[DD-r2SCAN] wurtzite aluminium nitride [P63mc], As replacing N, global-minimum configuration found for each charge state (remark: the spin is unsure; not checked against measurements): lowest diagonal component of the elastic dipole tensor in its principal axes, for charge state +2 and a Fermi level at the valence band edge (positive if it swells the crystal) = 13.9 eV, elastic dipole tensor, middle principal component, q = +2, EF at VBM, positive if the defect expands the lattice = 21.6 eV, most positive principal value of the elastic dipole tensor for charge state +2, Fermi level pinned at the VBM (positive for an expansive defect) = 28.3 eV
[r2SCAN] rhombohedral lanthanum aluminium oxide [R-3c], defect pair of an O monovacancy and a La monovacancy, global-minimum configuration found for each charge state (remark: rough, as the host's stress is far from linear; not checked against measurements): lowest diagonal component of the elastic dipole tensor in its principal axes, for charge state -1 and a Fermi level at the valence band edge (positive if it swells the crystal) = -7.1 eV, elastic dipole tensor, middle principal component, q = -1, EF at VBM, positive if the defect expands the lattice = -0.3 eV, most positive principal value of the elastic dipole tensor for charge state -1, Fermi level pinned at the VBM (positive for an expansive defect) = 2.9 eV
[HSEsol] zircon (ZrSiO4), Y replacing Zr, global-minimum configuration found for each charge state (remark: not checked against measurements): lowest diagonal component of the elastic dipole tensor in its principal axes, for charge state -1 and a Fermi level at the valence band edge (positive if it swells the crystal) = 11.9 eV, elastic dipole tensor, middle principal component, q = -1, EF at VBM, positive if the defect expands the lattice = 11.9 eV, most positive principal value of the elastic dipole tensor for charge state -1, Fermi level pinned at the VBM (positive for an expansive defect) = 12.7 eV
[r2SCAN] diamond (carbon), Be on a lattice site, global-minimum configuration found for each charge state: lowest diagonal component of the elastic dipole tensor in its principal axes, for charge state -1 and a Fermi level at the valence band edge (positive if it swells the crystal) = 6.6 eV, elastic dipole tensor, middle principal component, q = -1, EF at VBM, positive if the defect expands the lattice = 14.1 eV, most positive principal value of the elastic dipole tensor for charge state -1, Fermi level pinned at the VBM (positive for an expansive defect) = 14.1 eV